{"formula": "OsFeRbO6", "sg": "P312, No. 149", "xc": "r²SCAN+U", "largest local spin moment inside an integration sphere [Bohr magnetons]": 3.92}
{"formula": "Cu3La8O16", "sg": "P1, No. 1", "xc": "r²SCAN", "largest local spin moment inside an integration sphere [Bohr magnetons]": 0.37}
{"formula": "PbRu(PO4)2", "sg": "C2/m", "xc": "r²SCAN", "largest local spin moment inside an integration sphere [Bohr magnetons]": 1.09}
{"formula": "CuMnWO6", "sg": "P42nm", "xc": "r²SCAN+U", "largest local spin moment inside an integration sphere [Bohr magnetons]": 2.56, "ΔE (lowest non-altermagnetic order minus lowest altermagnetic order) [meV per magnetic atom]": -5.6}
{"formula": "IrIn2MgO6", "sg": "R3, No. 146", "xc": "r²SCAN", "largest local spin moment inside an integration sphere [Bohr magnetons]": 0.48}
{"formula": "Gd2CuO4", "sg": "Cmce", "xc": "r²SCAN", "largest local spin moment inside an integration sphere [Bohr magnetons]": 6.84, "average spin splitting within 1 eV below the valence band maximum [eV]": 0.007, "mean spin splitting ⟨ΔE_s⟩ of the empty bands (lowest 1 eV) [eV]": 0.003, "ΔE (lowest non-altermagnetic order minus lowest altermagnetic order) [meV per magnetic atom]": 1.7}
{"formula": "OsRa2O4", "sg": "I4/mmm, No. 139", "xc": "r²SCAN", "largest local spin moment inside an integration sphere [Bohr magnetons]": 0.83}
{"formula": "U3NaRb3Te8", "sg": "R-3m, No. 166", "xc": "r²SCAN+rVV10", "largest local spin moment inside an integration sphere [Bohr magnetons]": 2.19}
{"formula": "bismuth iron oxide", "sg": "R3m, No. 160", "measured": "BiFeO3 (perovskite, R3c): ordered moment 3.7 μB (for Fe, neutron diffraction)", "xc": "r²SCAN+U", "largest local spin moment inside an integration sphere [Bohr magnetons]": 3.88}
{"formula": "PbVO5P", "sg": "P-1, No. 2", "xc": "r²SCAN+U", "largest local spin moment inside an integration sphere [Bohr magnetons]": 1.53}
{"formula": "Hg2TcF6", "sg": "P-1", "xc": "r²SCAN", "largest local spin moment inside an integration sphere [Bohr magnetons]": 1.70}
{"formula": "Co3Ti2Zr3", "sg": "Cmcm, No. 63", "xc": "r²SCAN", "largest local spin moment inside an integration sphere [Bohr magnetons]": 1.02}
{"formula": "NpAcN3", "sg": "R-3c, No. 167", "xc": "r²SCAN", "largest local spin moment inside an integration sphere [Bohr magnetons]": 1.24, "average spin splitting within 1 eV below the valence band maximum [eV]": 0.022, "mean spin splitting ⟨ΔE_s⟩ of the empty bands (lowest 1 eV) [eV]": 0.020, "ΔE (lowest non-altermagnetic order minus lowest altermagnetic order) [meV per magnetic atom]": 17}
{"formula": "La2Co3PtAs4", "sg": "P-4m2", "xc": "r²SCAN", "largest local spin moment inside an integration sphere [Bohr magnetons]": 1.66}
{"formula": "InVSc2N", "sg": "P4/mmm, No. 123", "xc": "r²SCAN", "largest local spin moment inside an integration sphere [Bohr magnetons]": 1.71}
{"formula": "MnRb3H5", "sg": "I4/mcm, No. 140", "xc": "r²SCAN", "largest local spin moment inside an integration sphere [Bohr magnetons]": 3.42}